Computed values

1T-TiS2, neutral vacancy on the S sublattice (V_S), S-rich
functional: r2SCAN+rVV10
unrelaxed formation energy: 3.14 eV